Calculated properties

- NpB<sub>2</sub> in No. 191, Np-237 Mossbauer data: r²SCAN isomer shift against NpAl2 (Np) -18 mm/s
- K<sub>3</sub>NpSe<sub>4</sub> in No. 13, Np-237 Mossbauer data: r2SCAN+rVV10 isomer shift against NpAl2 (Np) -13 mm/s
- BaUNpS6 in P-31c, 237Np Mössbauer spectrum: r2SCAN+rVV10 isomer shift against NpAl2 (Np) -4 mm/s
- Rb3Y3NpO8 in R-3m, 237Np Mössbauer spectrum: r²SCAN isomer shift against NpAl2 (Np) -9 mm/s
- Na<sub>3</sub>Y<sub>3</sub>NpTe<sub>8</sub> in No. 166, Np-237 Mossbauer data: r2SCAN+rVV10 isomer shift against NpAl2 (Np) 8 mm/s
- RbPb<sub>2</sub>NpBr<sub>8</sub> in No. 10, Np-237 Mossbauer data: r²SCAN isomer shift against NpAl2 (Np) 30 mm/s
- Cs2Ca2NpO6 in C2/m, 237Np Mössbauer spectrum: r²SCAN isomer shift against NpAl2 (Np) -60 mm/s
- CsPbNpCl<sub>6</sub> in No. 74, Np-237 Mossbauer data: r²SCAN isomer shift against NpAl2 (Np) 30 mm/s